With RPBE, we obtain for the (100) MnVO4 surface (space group Cmmm) (6.3 Å thick film) a density of states N(E) averaged over approximately EF ± 0.2 eV of 0.296 states/eV per atom, a spin polarisation near the Fermi level of 99.81 % and a max. atomic spin moment ms of 2.969 μ_B.